Calculated properties

Q: What does DFT (PBEsol) give for Li$_7$Mn$_5$O$_{12}$ [P2/m] (-1% (100) biaxial strain)?
A: The maximum first-shell Mn–neighbour separation r$_{max}$ is 1.963 Å and the relative change in the (100) interplanar spacing is 0.575 %.

Q: What does DFT (PBEsol) give for CaAg$_2$Se$_4$ [I4$_1$/a]?
A: The density of electronic states g(E) within roughly 0.4 eV on either side of the Fermi level is 0.316 states/eV per atom.